r²SCAN+D4 with independent particles and HSE06's gap, at 435 nm run on NbOBr2 (space group C2), gap: HSE06, wavelength: 435, thickness: 500 finished: refractive index at 435 nm = 2.85, birefringence at 435 nm = 1.125